Computed values

## (111) face-centered cubic rhodium surface, 6.5 Å thick
PBE results
γ_surf: 1.99 J m⁻²